Calculated properties

Crystal  Space group  Case  Theory  Remark  Result
one Au atom on free-standing monolayer h-BN with a four-atom hole (one B and its three neighbours)  -  -  HSE06+rVV10 on r2SCAN+rVV10 geometries  the same calculation in r2SCAN+rVV10 missed its lab check  binding energy (at its deepest site, against the free atom, positive if bound) 1.80 eV; energy relative to the free atom (at the transition state for passing through) -1.73 eV; energy relative to an adatom on the pristine sheet (at its deepest site) -1.48 eV; energy relative to an adatom on the pristine sheet (at the transition state for passing through) -1.41 eV
single Pb adatom on a free-standing pristine InSe monolayer  -  -  RPBE on r2SCAN+rVV10 geometries  the same calculation in r2SCAN+rVV10 missed its lab check  binding energy (at its deepest site, against the free atom, positive if bound) 0.85 eV; energy relative to the free atom (at the transition state for passing through) 1.39 eV
one Rh atom on free-standing monolayer h-BN with a four-atom hole (one N and its three neighbours)  -  -  rev-vdW-DF2 on r2SCAN+rVV10 geometries  the same calculation in r2SCAN+rVV10 missed its lab check  binding energy (at its deepest site, against the free atom, positive if bound) 6.72 eV; energy relative to an adatom on the pristine sheet (at its deepest site) -5.39 eV
copper  Fm3̄m, #225  Ag-Cl pair (Ag on Cu's site and Cl on Cu's site), 3.50 Å pair in a 108-site cell, parent sites 3.57 Å apart, 4 host atoms common to both first shells  RPBE on rescaled r2SCAN geometries  the same calculation in r2SCAN missed its lab check on indium's pairs in Cu and Ag  binding energy (positive if they attract) 0.042 eV
one Mg atom on free-standing monolayer GaSe with one Se vacancy in the upper face  -  -  r2SCAN+rVV10  this method missed its lab check  binding energy (at its deepest site, against the free atom, positive if bound) 2.22 eV; energy relative to the free atom (at the transition state for passing through) -0.24 eV; energy relative to bulk Mg (at its deepest site) -0.41 eV; energy relative to bulk Mg (at the transition state for passing through) 1.57 eV; energy relative to an adatom on the pristine sheet (at its deepest site) -2.09 eV; energy relative to an adatom on the pristine sheet (at the transition state for passing through) -0.11 eV
single Fe atom on freestanding 1T-HfSe₂ monolayer with two Se vacancies at nearest sites on opposite faces  -  -  rev-vdW-DF2 on r2SCAN+rVV10 geometries  the same calculation in r2SCAN+rVV10 missed its lab check; the empty opening is metastable  binding energy (at its deepest site, against the free atom, positive if bound) 4.21 eV; energy relative to the free atom (at the transition state for passing through) -3.32 eV; energy relative to an adatom on the pristine sheet (at its deepest site) -0.54 eV; energy relative to an adatom on the pristine sheet (at the transition state for passing through) 0.35 eV
one Li atom on a substrate-free 1H-MoSe₂ single layer with an isolated Se vacancy in the upper atomic plane of Se  -  -  RPBE on r2SCAN+rVV10 geometries  the same calculation in r2SCAN+rVV10 missed its lab check  binding energy (at its deepest site, against the free atom, positive if bound) 2.17 eV; energy relative to an adatom on the pristine sheet (at its deepest site) -1.09 eV
one Ir atom on free-standing pristine monolayer h-BN, at 4% biaxial tension  -  -  rev-vdW-DF2 on r2SCAN+rVV10 geometries  the same calculation in r2SCAN+rVV10 missed its lab check  binding energy (at its deepest site, against the free atom, positive if bound) 1.57 eV; energy relative to the free atom (at the transition state for passing through) 1.98 eV